DFT results

* V5Cr3(110) surface (P4/mmm, #123), film thickness 4.1 Å: r2SCAN+rVV10 (remark: doubtful: it includes the strain energy of another functional's geometry) surface formation energy 3.31 J m-2
* Pt4CuSn (C2/m), (100) surface, 6.6 Å film: PBEsol surface formation energy 1.59 J m-2